PBEsol+D3(BJ)-ATM+SOC predicts that SrSi2-type BaSi2 (biaxial ε_∥ = -2.4%, (001) plane) has a strain energy E_s of 8.467 meV atom⁻¹ and a direction-averaged in-plane stress σ_ip (positive for tension) of -2.401 GPa.
HISS gives orthorhombic TaMo2TiSi4 (space group Pmm2) a bulk modulus B of 206 GPa.
r²SCAN gives orthorhombic Al2CuCo (space group Imm2) a lowest zone-center optical phonon frequency (negative if imaginary) of 153.9 1/cm.
GGA-PBEsol predicts that monoclinic Ga2Cu3 (space group C2/m) has a unit-cell edge length a of 8.180 Å, a unit-cell parameter b of 3.634 Å, a c-axis lattice parameter of 5.886 Å, a crystallographic density D_x of 8.637 g/cm^3, a ⟨d_NN⟩ of 2.530 Å and a β (conventional cell) of 133.5 °.
rVV10 predicts that monoclinic SbS2 (space group C2/m) has a lowest zone-center optical phonon frequency (negative if imaginary) of 12.00 1/cm.
PET-OMat-S (machine-learned potential) predicts that tetragonal ZnFe6Si (space group P4/mmm) has an isotropic shear modulus μ (Hill approximation) of 50.75 GPa, an aggregate Young's modulus Y (VRH) of 135.3 GPa, a second-order elastic constant C11 of 268.3 GPa, a second-order elastic constant C12 of 7.63 GPa, a second-order elastic constant C13 of 129.2 GPa and a second-order elastic constant C33 of 146.9 GPa.
LDA gives rhombohedral CoLaH6 (space group R-3m) (biaxial ε_∥ = -1%, (0001) plane) a cell volume per atom of 7.7 Å³/atom.
HSE gives trigonal Pb2GeSe2Te (space group P3m1) (lattice fixed to that of Pb2SnSe2Te) (remark: without LO-TO splitting) a highest Γ-point phonon frequency of 158 1/cm.
GGA-PBEsol gives CdCu3O4 (space group R3m) a computed VBM–CBM gap of 0.00 eV.
MS2 gives hexagonal Al3Cu2PdZr3 (space group P-62m) a density of states N(E) averaged over approximately E_F ± 0.2 eV of 0.485 states/eV per atom.
r2SCAN+SOC gives tetragonal HgCd2LaSi (space group I4mm) a density of states N(E) averaged over approximately E_F ± 0.2 eV of 0.264 states/eV per atom.
r²SCAN predicts that tetragonal AlKGeO4 (space group I-4) (lattice fixed to that of KAlSiO4) has a static dielectric constant ε_0 of 5.2.
HSE predicts that orthorhombic In5As2Sb3 (space group Imm2) (biaxial ε_∥ = -3%, (001) plane) has a cell volume per atom of 31.3 Å³/atom.
PET-OMat-S (machine-learned potential) predicts that anti-NiAs-type RhB (remark: without LO-TO splitting) has a highest Γ-point phonon frequency of 502 1/cm.
GGA-PBEsol gives rhombohedral In4PAs2Sb (space group R3m) an E_form of -0.14 eV/atom.
GGA-PBEsol gives tetragonal B2CS (space group I-42d) (remark: without LO-TO splitting) a highest Γ-point phonon frequency of 1023 1/cm.
PET-OMAD-S+D3(BJ) (machine-learned potential) gives Ca2CdIBr5 (space group Cm) a lowest zone-center optical phonon frequency (negative if imaginary) of 30.36 1/cm.
r²SCAN gives orthorhombic SrBaO4 (space group Cmmm) a directionally averaged hole effective mass (harmonic mean) of 2.643 m₀.
GGA-PBEsol predicts that rhombohedral Sr8BaAs6 (space group R-3) has an elastic-constant Debye temperature T_D of 204.3 K.
r2SCAN+D4 predicts that trigonal TlSiS3 (space group P-31m) (biaxial ε_∥ = +1.5%, (0001) plane) has a cell volume per atom of 23.3 Å³/atom.
HSE predicts that FeB-type MnB (space group Pnma) (+2% biaxial strain in the (100) plane) (remark: doubtful: it relaxed to a cell whose proportions differ from the given one's by over 8%) has a net magnetization of 1.59 μ_B/atom. Experimentally, unstrained MnB (Pnma) has a saturation moment per atom of 0.96 μB (0 K).
GGA-PBEsol predicts that tetragonal Hf3Ba4O10 (space group I4/mmm) (+2.25% shear deformation between [100] and [001]) (remark: without LO-TO splitting) has a highest Γ-point phonon frequency of 709 1/cm.
PET-OMat-S (machine-learned potential) predicts that monoclinic PbO2 (space group C2/m) (under uniaxial strain of +3% in the [010] direction, other dimensions fixed) has a lowest zone-center optical phonon frequency (negative if imaginary) of 69.60 1/cm.
GGA-PBEsol gives PdCo8 (space group I4/mmm) (+1% biaxial strain in the (001) plane) a density of states N(E) averaged over approximately E_F ± 0.2 eV of 1.052 states/eV per atom, a spin polarization near the Fermi level of -71.19 %, a maximum spin magnetic moment on a single atom of 1.737 μ_B, a strain energy E_s of 1.955 meV atom⁻¹ and a direction-averaged in-plane stress σ_ip (positive for tension) of 2.696 GPa.